First-principles data

Formula; Symmetry; Case; Theory; Surface energy γ [J m⁻²]
ReB2-type tungsten diboride; -; (101̄0) face, 10.1 Å film; PET-MAD-S 1.6 (machine-learned potential); 3.56
Ba₂AuN₂; C2/c; (010) face, 8.5 Å film; GGA-PBEsol; 0.55